Computed values

rev-vdW-DF2 run on heterostructure of monolayer HfS₂ on polar monolayer CuBiP₂S₆, √3×√3 on 1×1 cells, rotated by 30°, the polar layer strained to fit, the polar layer's dipole away from HfS2, which lies on its side without the Cu (remark: not checked against measurements) finished: valence band edge referenced to the upper vacuum level = -6.411 eV, energy of the conduction band bottom with the top-side vacuum level set to zero = -5.340 eV
optB86b-vdW run on bilayer of BiTeCl (Te-Bi-Cl from the bottom) in AbC AcB stacking, sites lettered from the bottom, anions in capitals (remark: not checked against measurements) finished: valence band edge referenced to the upper vacuum level = -6.977 eV, energy of the conduction band bottom with the top-side vacuum level set to zero = -6.047 eV
LDA run on 6-layer stack of BN in Ab Bc Ca Bc Ab Bc stacking, sites lettered from the bottom, anions in capitals (remark: not checked against measurements) finished: valence band edge referenced to the upper vacuum level = -5.986 eV, energy of the conduction band bottom with the top-side vacuum level set to zero = -2.006 eV
rev-vdW-DF2 run on parallel heterobilayer of MgBr₂ on SnSe₂ with AbC BcA stacking, sites lettered from the bottom, anions in capitals, strained to a common lattice (remark: not checked against measurements) finished: valence band edge referenced to the upper vacuum level = -6.033 eV, energy of the conduction band bottom with the top-side vacuum level set to zero = -5.356 eV
r2SCAN+rVV10 run on AbC AcB-stacked PtSSe on HfS₂, with PtSSe ordered Se-Pt-S from the bottom, sites lettered from the bottom, anions in capitals, strained to a common lattice (remark: not checked against measurements) finished: VBM relative to the vacuum level above (at 0.41 of the way from Γ to K) = -6.670 eV, VBM weight on layer 1 from the bottom = 1 %, VBM weight on layer 2 from the bottom = 99 %, CBM at M vs. vacuum (top surface) = -5.874 eV, layer-projected weight of the conduction band minimum (CBM) on layer 1 from the bottom = 99 %, layer-projected weight of the conduction band minimum (CBM) on layer 2 from the bottom = 1 %
LDA run on parallel bilayer of Sb2Te3 in AbCaB CaBcA stacking, sites lettered from the bottom, anions in capitals (remark: not checked against measurements) finished: valence band edge referenced to the upper vacuum level = -4.834 eV, energy of the conduction band bottom with the top-side vacuum level set to zero = -4.485 eV
PBEsol with spin-orbit coupling run on GaInSSe₂ monolayer (α-In₂Se₃ type, Se-Ga-S-In-Se bottom to top), the polar form is the one with its fourfold metal below, in the reversed form with its fourfold metal above, on the polar form's lattice (remark: not checked against measurements) finished: VBM at Γ relative to the vacuum level above = -5.307 eV, conduction band minimum at Γ relative to the top vacuum level = -3.918 eV
LDA run on single layer of NbOI₂-type NbOI₂, at +4% strain along the metal-oxygen chain axis with the other axis held, relaxed from a polar start (remark: not checked against measurements) finished: valence band edge referenced to the upper vacuum level = -5.426 eV, energy of the conduction band bottom with the top-side vacuum level set to zero = -4.447 eV
r2SCAN+rVV10 run on MoS₂, 6 layers, stacked AbA BcB CaC BcB CaC AbA, sites lettered from the bottom, anions in capitals (remark: not checked against measurements) finished: VBM at Γ relative to the vacuum level above = -5.581 eV, VBM weight on layer 1 from the bottom = 1 %, VBM weight on layer 2 from the bottom = 11 %, VBM weight on layer 3 from the bottom = 26 %, VBM weight on layer 4 from the bottom = 29 %, VBM weight on layer 5 from the bottom = 24 %
rev-vdW-DF2 run on vertically stacked bilayer of SnSSe over HfSe₂ (SnSSe ordered Se-Sn-S from below) in AbC BcA stacking, sites lettered from the bottom, anions in capitals, strained to a common lattice (remark: not checked against measurements) finished: valence band edge referenced to the upper vacuum level = -6.119 eV, energy of the conduction band bottom with the top-side vacuum level set to zero = -5.753 eV
rev-vdW-DF2 with spin-orbit coupling run on bilayer WSi₂N₄ in the parallel AbBcBbA BcCaCcB configuration, under a vertical pressure of 4 GPa, sites lettered from the bottom, anions in capitals (remark: not checked against measurements) finished: VBM at Γ relative to the vacuum level above = -4.997 eV, VBM weight on layer 1 from the bottom = 96 %, VBM weight on layer 2 from the bottom = 4 %, energy of the conduction band bottom at K with the top-side vacuum level set to zero = -3.284 eV, layer-projected weight of the conduction band minimum (CBM) on layer 1 from the bottom = 0.00 %, layer-projected weight of the conduction band minimum (CBM) on layer 2 from the bottom = 100 %
r2SCAN+rVV10 run on parallel-aligned GaS homobilayer with AbbA-BccB stacking order, at -4% biaxial strain, sites lettered from the bottom, anions in capitals (remark: not checked against measurements) finished: VBM relative to the vacuum level above (at 0.25 of the way from Γ to K) = -6.493 eV, VBM weight on layer 1 from the bottom = 49 %, VBM weight on layer 2 from the bottom = 51 %, energy of the conduction band bottom at K with the top-side vacuum level set to zero = -3.823 eV, layer-projected weight of the conduction band minimum (CBM) on layer 1 from the bottom = 98 %, layer-projected weight of the conduction band minimum (CBM) on layer 2 from the bottom = 2 %
optB86b-vdW run on a bilayer of α-In2Se3-type In2S3 (fourfold side up) on α-In2Se3-type In2S3 (fourfold side down) in AbBcA BaCcB stacking, at +2% biaxial strain, sites lettered from the bottom, anions in capitals (remark: not checked against measurements) finished: valence band edge referenced to the upper vacuum level = -5.566 eV, energy of the conduction band bottom with the top-side vacuum level set to zero = -4.859 eV
optB86b-vdW run on heterostructure of monolayer HfS₂ on polar monolayer CuGaP₂Se₆, √3×√3 on 1×1 cells, rotated by 30°, the polar layer strained to fit, the polar layer's dipole away from HfS2, which lies on its side without the Cu (remark: not checked against measurements; rough, as the gap is nearly or fully closed; the polarity is only the starting one, as the polar layer doesn't keep both) finished: valence band edge referenced to the upper vacuum level = -5.382 eV, energy of the conduction band bottom with the top-side vacuum level set to zero = -5.317 eV
PBEsol with spin-orbit coupling run on α-In₂Se₃-type monolayer of Ga₂S₂Se (S-Ga-S-Ga-Se from the bottom), the polar form is the one with its fourfold metal below, in the reversed form with its fourfold metal above, on the polar form's lattice (remark: not checked against measurements) finished: vacuum-aligned VBM (top-side vacuum, at fractional distance 0.32 from Γ to M) = -5.247 eV, EC − E_vac (vacuum above, CBM at k = Γ + 0.92(M − Γ)) = -3.378 eV
HSE06 on r2SCAN+rVV10 geometries run on ZrS₂/Al₂Se₃ heterobilayer with polar α-In₂Se₃-type Al₂Se₃, 1×1 on 1×1 cells, the polar layer strained to fit, the polar layer's dipole away from ZrS2, which lies on its sixfold side (remark: not checked against measurements) finished: vacuum-aligned VBM (top-side vacuum, at fractional distance 0.20 from Γ to M) = -6.973 eV, VBM weight on layer 1 from the bottom = 99 %, VBM weight on layer 2 from the bottom = 1 %, CBM at M vs. vacuum (top surface) = -5.115 eV, layer-projected weight of the conduction band minimum (CBM) on layer 1 from the bottom = 3 %, layer-projected weight of the conduction band minimum (CBM) on layer 2 from the bottom = 97 %
LDA run on bilayer of ZrSSe (S-Zr-Se from the bottom) on ZrSSe (Se-Zr-S from the bottom) in AcB AcB stacking, sites lettered from the bottom, anions in capitals (remark: not checked against measurements) finished: valence band edge referenced to the upper vacuum level = -5.912 eV, energy of the conduction band bottom with the top-side vacuum level set to zero = -5.536 eV
HSE06 on r2SCAN+rVV10 geometries run on AbBcA BaCcB configuration of double-layer Ga₂Te₃ (α-In₂Se₃ structure type, outer cations tetrahedral, inner cations octahedral), sites lettered from the bottom, anions in capitals (remark: not checked against measurements; a layer's own planes slip at some shifts, so it may keep its form only by symmetry) finished: vacuum-aligned VBM (top-side vacuum, at fractional distance 0.30 from Γ to M) = -4.567 eV, VBM weight on layer 1 from the bottom = 74 %, VBM weight on layer 2 from the bottom = 26 %, EC − E_vac (vacuum above, CBM at k = Γ + 0.91(M − Γ)) = -3.990 eV, layer-projected weight of the conduction band minimum (CBM) on layer 1 from the bottom = 33 %, layer-projected weight of the conduction band minimum (CBM) on layer 2 from the bottom = 67 %
LDA run on AlInS₂Se monolayer (α-In₂Se₃ type, S-Al-Se-In-S bottom to top), the polar form is the one with its fourfold metal below, in the reversed form with its fourfold metal above, on the polar form's lattice (remark: not checked against measurements) finished: valence band edge referenced to the upper vacuum level = -5.620 eV, energy of the conduction band bottom with the top-side vacuum level set to zero = -4.244 eV
r2SCAN+rVV10 run on bilayer of PtSSe (Se-Pt-S from the bottom) on PtSSe (S-Pt-Se from the bottom) in AbC AcB stacking, sites lettered from the bottom, anions in capitals (remark: not checked against measurements) finished: VBM relative to the vacuum level above (at 0.25 of the way from Γ to K) = -6.329 eV, VBM weight on layer 1 from the bottom = 53 %, VBM weight on layer 2 from the bottom = 47 %, EC − E_vac (vacuum above, CBM at k = Γ + 0.50(M − Γ)) = -5.043 eV, layer-projected weight of the conduction band minimum (CBM) on layer 1 from the bottom = 45 %, layer-projected weight of the conduction band minimum (CBM) on layer 2 from the bottom = 55 %
LDA run on a parallel bilayer of MoGe2N4 in AbBcBbA BcCaCcB stacking, sites lettered from the bottom, anions in capitals (remark: not checked against measurements) finished: valence band edge referenced to the upper vacuum level = -5.528 eV, energy of the conduction band bottom with the top-side vacuum level set to zero = -4.705 eV
HSE06 on r2SCAN+rVV10 geometries run on heterostructure of monolayer ZrS₂ on polar monolayer CuInP₂Se₆, √3×√3 on 1×1 cells, rotated by 30°, the polar layer strained to fit, the polar layer's dipole towards ZrS2, which lies on its side with the Cu (remark: not checked against measurements) finished: valence band maximum relative to the vacuum above, at Γ in the supercell's folded zone = -6.075 eV, VBM weight on layer 1 from the bottom = 100 %, VBM weight on layer 2 from the bottom = 0.00 %, conduction-band minimum referenced to the vacuum level above the slab, at M (folded supercell BZ) = -5.099 eV, layer-projected weight of the conduction band minimum (CBM) on layer 1 from the bottom = 1 %, layer-projected weight of the conduction band minimum (CBM) on layer 2 from the bottom = 99 %
r2SCAN+rVV10 run on parallel bilayer of CdI2-type ZnBr2 on GaSe in AbbA BcA stacking, sites lettered from the bottom, anions in capitals, strained to a common lattice (remark: not checked against measurements) finished: VBM relative to the vacuum level above (at 0.21 of the way from Γ to K) = -5.968 eV, VBM weight on layer 1 from the bottom = 96 %, VBM weight on layer 2 from the bottom = 4 %, CBM at M vs. vacuum (top surface) = -3.527 eV, layer-projected weight of the conduction band minimum (CBM) on layer 1 from the bottom = 52 %, layer-projected weight of the conduction band minimum (CBM) on layer 2 from the bottom = 48 %
HSE06 on r2SCAN+rVV10 geometries run on a bilayer of HfSSe (Se-Hf-S from the bottom) on HfSSe (S-Hf-Se from the bottom) in AbC AcB stacking, sites lettered from the bottom, anions in capitals (remark: not checked against measurements) finished: VBM at Γ relative to the vacuum level above = -6.271 eV, VBM weight on layer 1 from the bottom = 72 %, VBM weight on layer 2 from the bottom = 28 %, CBM at M vs. vacuum (top surface) = -4.801 eV, layer-projected weight of the conduction band minimum (CBM) on layer 1 from the bottom = 5 %, layer-projected weight of the conduction band minimum (CBM) on layer 2 from the bottom = 95 %